First-principles data

Formula, Symmetry, System, Functional, Remark, Result
DyAl2Si2(10-11) slab, "P-3m1, trigonal", 12.6 Å slab, PBEsol, not the ground state, mean distance to the nearest neighbour 2.545 Å; distance between the film's outermost nuclei 10.61 Å; shortest distance between two atoms 2.410 Å
SrGa2Al(001) slab, "Pnma, orthorhombic", 5.7 Å slab, r2SCAN, -, mean distance to the nearest neighbour 2.742 Å; distance between the film's outermost nuclei 3.799 Å; shortest distance between two atoms 2.570 Å
MnFe5Co2(010) slab, "Cmm2, orthorhombic", 5.9 Å slab, PBEsol, doubtful, mean distance to the nearest neighbour 2.384 Å; distance between the film's outermost nuclei 4.016 Å; shortest distance between two atoms 2.338 Å
Ti5VRh6, Immm, "(001) surface, 12.1 Å film", r2SCAN, -, mean distance to the nearest neighbour 2.570 Å; distance between the film's outermost nuclei 10.53 Å; shortest distance between two atoms 2.476 Å
TiRh3, -, "(111) slab, approx. thickness 13 Å, Co instead of the outermost Rh", PBEsol, -, mean distance to the nearest neighbour 2.565 Å; height between the outermost atoms 10.64 Å; distance from a replaced site to the nearest atom of the rest of the film 2.522 Å
PrIr2Ge2(100) slab, "P4/nmm, tetragonal", 4.2 Å slab, PBEsol, -, mean distance to the nearest neighbour 2.539 Å; distance between the film's outermost nuclei 2.832 Å; shortest distance between two atoms 2.461 Å
Rh7Pt2(0001) slab, "P-31m, trigonal", 13.2 Å slab, r2SCAN, -, mean distance to the nearest neighbour 2.680 Å; distance between the film's outermost nuclei 11.01 Å; shortest distance between two atoms 2.668 Å
Ge6SiC(010) slab, "Cm, monoclinic", 5.6 Å slab, r2SCAN, -, mean distance to the nearest neighbour 2.200 Å; distance between the film's outermost nuclei 4.878 Å; shortest distance between two atoms 1.868 Å
α-ruthenium tetraphosphide(010) slab, "P21/c, monoclinic", 9.3 Å slab, HSE06, -, mean distance to the nearest neighbour 2.223 Å; distance between the film's outermost nuclei 8.861 Å; shortest distance between two atoms 2.155 Å
Au2In3, -, "(0001) film, about 13 Å thick, with Pd for the outermost In", PBEsol, -, mean distance to the nearest neighbour 2.658 Å; height between the outermost atoms 9.528 Å; distance from a replaced site to the nearest atom of the rest of the film 2.638 Å
Pd5Zn2Al, I4/mmm, "(100) surface, 8.0 Å film", r2SCAN, -, mean distance to the nearest neighbour 2.573 Å; distance between the film's outermost nuclei 6.284 Å; shortest distance between two atoms 2.515 Å
MgPd2As(001) slab, "Cmcm, orthorhombic", 3.6 Å slab, r2SCAN, -, mean distance to the nearest neighbour 2.555 Å; distance between the film's outermost nuclei 2.797 Å; shortest distance between two atoms 2.469 Å